{"formula": "BiCd2I4Sb", "sg": "No. 10", "case": "temperature: 300", "xc": "Boltzmann equation in r2SCAN+rVV10", "orientation-averaged phonon thermal conductivity at room temperature from r²SCAN Boltzmann transport calculations [W m⁻¹ K⁻¹]": 0.98, "minimum over directions of the lattice thermal conductivity κ_l at room temperature from r2SCAN Boltzmann transport [W m⁻¹ K⁻¹]": 0.27, "max-to-min anisotropy ratio of the phonon thermal conductivity at room temperature from r²SCAN BTE calculations": 5.27, "r2SCAN Boltzmann-equation mean phonon linewidth relative to frequency at room temperature [%]": 5.33, "relative coherence contribution to the lattice thermal conductivity at room temperature (BTE, r2SCAN) [%]": 11.36}
{"formula": "CoSiTh", "sg": "No. 194", "xc": "DFT-r2SCAN", "bulk modulus B [GPa]": 125}
{"formula": "Cu2MgO4", "sg": "No. 88", "xc": "r2SCAN+U", "total magnetic moment per atom [μB/atom]": 0.0}
{"formula": "Ag3Br", "sg": "No. 139", "xc": "rev-vdW-DF2", "volume per atom [Å³/atom]": 22}